RPBE at r2SCAN's lattice gives a missing yttrium atom next to nitrogen replacing oxygen in cubic Y2O3 (q = 0, point group C1) a bond length N-O (at the defect) of 1.267 Å.